First-principles data

crystal; system; functional; remark; result
bare Si0.25Ge0.75(001)-2×1; band of the bend of SiH bonded to two Ge and Si (2 modes per cell) at the reacting site after the step PH3(g) → PH2* + H* (at the two atoms of one dimer (bare Si and bare Si)), in-plane cell area of 2.5 nm²; rev-vdW-DF2; the product may have lower forms; harmonic wavenumber (intensity-weighted mean) 578 cm-1
(101) surface of α-cristobalite SiO2 with 4.9 Q³ silanols/nm²; "band of the rock of CH3 bonded to N (mixed with the antisymmetric deformation of CH3 bonded to N; Si-N stretch of N bonded to two C and Si; the highest in wavenumber of 4 such; one mode per cell) at the reacting site after the step O-H* + SiMe2(NMe2)2 → O-SiMe(NMe2)2* + CH4, in-plane cell area of 1.6 nm²"; rev-vdW-DF2; "such values missed their lab check in r2SCAN+rVV10; the product may have lower forms"; harmonic wavenumber 1286 cm-1
OH-terminated α-Al2O3(0001) with 15.3 bridging OH nm⁻²; "band of the O-H stretch of hydrogen-bonded OH bonded to two Al and Hf (the lower in wavenumber of 2 such; one mode per cell) at the reacting site after the step O-H* + Hf(OMe)4 → O-Hf(OMe)3* + MeOH, in-plane cell area of 1.4 nm²"; r2SCAN+rVV10; "such values missed their lab check in r2SCAN+rVV10; the product may have lower forms"; "harmonic wavenumber 3622 cm-1; harmonic wavenumber with D in place of H 2633 cm-1"
Si3N4 (amorphous, surface NH2: 4.3 nm⁻², surface NH: 4.3 nm⁻²); "band of the antisymmetric N-C stretch of CH3 bonded to N (mixed with the rock of CH3 bonded to N; the lower in wavenumber of 2 such; one mode per cell) at the reacting site after the step N-H* + Hf(NMe2)4 → N-Hf(NMe2)3* + HNMe2, in-plane cell area of 1.2 nm²"; GGA-PBEsol; "such values missed their lab check in r2SCAN+rVV10; one small patch, and a learned potential made the glass; the product may have lower forms"; harmonic wavenumber 1015 cm-1
adsorbate-free Ru(0001); band of the Si-C stretch of CH3 bonded to Si (one mode per cell) at the reacting site before the step SiMe3* → SiMe2* + Me* (earlier: SiMe3(NMe2) dissociates at its bond to NMe2), in-plane cell area of 1.0 nm²; GGA-PBEsol; such values missed their lab check in r2SCAN+rVV10; harmonic wavenumber 652 cm-1
amorphous InGaZnO4 with 6.9 OH per nm²; "band of the skeletal bend at N bonded to two C and Si (mixed with the torsion of CH3 bonded to C; skeletal bend at CH2 bonded to C and N; the 3rd highest in wavenumber of 3 such; one mode per cell) at the reacting site before the step O-SiH2(NEt2)* + H2O → O-SiH2(OH)* + HNEt2 (earlier: SiH2(NEt2)2 binds at O-H and loses NEt2 as HNEt2), 1.2 nm² cell"; rev-vdW-DF2; "such values missed their lab check in r2SCAN+rVV10; one small patch, and a learned potential made the glass"; harmonic wavenumber 301 cm-1
adsorbate-free Ir(111); band of the antisymmetric deformation of CH3 bonded to Al (2 modes per cell) at the reacting site before the step Cl* + AlMe2* → AlMe2Cl (earlier: AlMe2Cl monomer dissociates at its bond to Cl), in-plane cell area of 1.0 nm²; r2SCAN+rVV10; such values missed their lab check in r2SCAN+rVV10; "harmonic wavenumber (intensity-weighted mean) 1427 cm-1; harmonic wavenumber with D in place of H 1033 cm-1"
hexagonal GaN; defect pair of As incorporated on the N sublattice and Be in an interstitial position, charge +2, Cs symmetry, local vibrational mode: the 5th highest of 7, in a phonon gap; r²SCAN; its lab check passed, but had no case like this; harmonic wavenumber 453 cm-1
diamond-cubic Ge; defect pair of a substitutional N impurity and F in an interstitial position, at the measured lattice, charge 0, C1 but nearly Cs symmetry, local vibrational mode: the 2nd highest of 4; GGA-PBEsol; the structure may be metastable in r2SCAN; harmonic wavenumber (64-site cell, one k-point) 550 cm-1
adsorbate-free Mo(110); "band of the in-plane vibration of H bonded to three Mo (the lower in wavenumber of 2 such; one mode per cell) at the reacting site before the step C5H5* + H* → CpH (earlier: CpH dissociates at a bond to H), in-plane cell area of 1.1 nm²"; r2SCAN+rVV10; such values missed their lab check in r2SCAN+rVV10; "harmonic wavenumber 763 cm-1; harmonic wavenumber with D in place of H 540 cm-1"
zircon-type HfSiO4; defect pair of Ti incorporated on the Hf sublattice and H in an interstitial position, charge 0, C1 symmetry, local vibrational mode: the 3rd highest of 3, a bend or wag of H across its bond to O, in a phonon gap; r²SCAN; its lab check passed, but had no case like this; harmonic wavenumber 741 cm-1
beta-Ga2O3; defect pair of N incorporated on the O sublattice and Zn incorporated on the Ga sublattice, charge +3, at a 4-fold site of Ga and a 3-fold site of O, C1 but nearly Cs symmetry, local vibrational mode: the 2nd highest of 2, an asymmetric O-N-O stretch; r²SCAN; "its lab check passed, but had no case like this; may lie within the host's longitudinal optical band"; "harmonic wavenumber 834 cm-1; harmonic wavenumber (¹⁵N in place of ¹⁴N at the defect's N) 822 cm-1"